First-principles data

Mo(110) with adsorbed Mo(C₂H₅)F₃; rev-vdW-DF2; nearest-neighbor distance from adsorbate Mo to surface Mo 2.57 Å; shortest adsorbate-to-substrate C–Mo bond distance 2.41 Å; shortest adsorbate-to-substrate H–Mo bond distance 1.98 Å; shortest adsorbate-to-substrate F–Mo bond distance 2.15 Å; length of the Mo–C bond in the adsorbed state 2.17 Å; length of the C–H bond in the adsorbed state 1.18 Å